Ti6RuFe, slab cut parallel to the (100) plane, ~11 Å thick ({110} of the parent tetragonal lattice), outermost Fe replaced by Ni by HISS => density of states within about 0.2 eV of the Fermi level 0.724 states/eV per atom
tetratantalum hafnium pentacarbide [#87] by r2SCAN+SOC => density of states within about 0.2 eV of the Fermi level 0.277 states/eV per atom
Ta2NbSiC4 (11-20) surface [#156], 6.6-Å-thick slab by SOGGA => work function 3.99 eV
MgCd3STe3 [R3m], neutral Te vacancy (next to 1 Cd and 3 Mg), 32-atom cell by DD-r2SCANH => calculated widest gap near the Fermi level 1.694 eV, calculated gap between filled and empty levels 1.694 eV
Zr4IrPtNi2Ge8 [#8] by vdW-DF2 (remark: doubtful: it includes the strain energy of another functional's geometry) => energy of mixing from Zr2PtNiGe4 and Zr2IrNiGe4 in the Pm structure -1.698 meV/atom
AuCu6Sn5 [P-6m2], neutral Cu vacancy (site 2 of 3), 36-atom cell by DFT (PBEsol) => density of states within about 0.4 eV of the Fermi level 0.380 states/eV per atom
Cu4Zn3Al2 (10-10) surface [#164], 3.6-Å-thick slab by r2SCAN+rVV10 => density of states within about 0.2 eV of the Fermi level 0.426 states/eV per atom
Ta2NbRu [#225], V_Ta^× center, 32-atom supercell by r2SCAN+SOC => density of states within about 0.4 eV of the Fermi level 0.723 states/eV per atom